- Rb2Zr2Nb5O10 (I4/mmm), (001) surface: r2SCAN surface energy 0.22 J/m²
- Ba3Sc2O5I2 (I4/mmm): r2SCAN net moment 0.00 μB per atom
- LiUO3Cl (Imma): r²SCAN+D4 density 4.93 g/cm³
- CaGa2As2 (R-3m): r²SCAN+rVV10 net moment 0.00 μB per atom
- lithium antimonate (R3c): r²SCAN+rVV10 electrons' distance to the next band at their edge 4.72 eV, holes' least distance to the next band, among the states near their edge 0.00 eV, hole mass in the lightest direction 2.47 mₑ, hole mass in the heaviest direction 2.96 mₑ, distance from the holes' edge to the other spin's 0.00 eV, holes' distance to the next band at their edge 0.19 eV
- Zn22Be3S24 (P1), point defect V_Zn[0], Zn-rich: r2SCAN defect formation energy 0.22 eV
- palladium monogermanide (P4/nmm): PBEsol bulk modulus 146 GPa
- CsAl3Si2F18 (P3m1): HSE06 calculated least direct gap 8.69 eV
- ThHfTa2N6 (Pmc2_1), (211) surface plane: r2SCAN surface energy 1.61 J/m²
- Ca3MgSe4 (Pm-3m), (310) surface plane: r²SCAN+rVV10 surface energy 0.68 J/m²
- Ga(OH)2F (P-1), against: InP: DD-RSH-CAM calculated band gap by DD-RSH-CAM 8.51 eV
- TmRh2P2 (I4/mmm), point defect H_i: r2SCAN (remark: 4f moments left out) binding energy of one added H atom -1.30 eV, volume that one added H atom takes up 4.3 Å³, change of the cell's net moment with one H atom added 0.00 μB
- Li21Pd16H21 (I4/mmm): r2SCAN net moment 0.00 μB per atom
- Ti15S28 (P-1): r²SCAN+rVV10 energy of formation -1.55 eV per atom
- ScAl2 (Cmmm), no spin: r2SCAN energy of formation -0.46 eV per atom [experimental value: ScAl2 (Fd-3m): formation enthalpy = -141.6 kJ/mol (reaction calorimetry)]
- KHg4Ga5Se6S6 (P1), (101) surface plane: r2SCAN surface energy 0.34 J/m²
- KZnScSeS2 (Cmc21): r2SCAN energy of formation -1.62 eV per atom
- MgCrMoO4 (C2): r2SCAN energy of formation -2.36 eV per atom
- LaW4B4 (P4_2/n), (210) surface plane: r2SCAN surface energy 2.26 J/m²
- TiAuGa2 (P4/mmm): r2SCAN volume 15.9 Å³ per atom
- Tm3Ni6Zn2 (Im-3m): r2SCAN (remark: 4f moments left out) net moment 0.00 μB per atom
- Y2Ge5 (Immm), (114) surface: r2SCAN work function 3.91 eV
- Hf2Au (P6_3/mmc): r2SCAN energy of formation -0.26 eV per atom
- AlTe (R-3m): HSE06+D3 calculated least direct gap 2.35 eV, calculated band gap with spin-orbit coupling 1.19 eV, density 4.35 g/cm³, energy above competing phases 19 meV/atom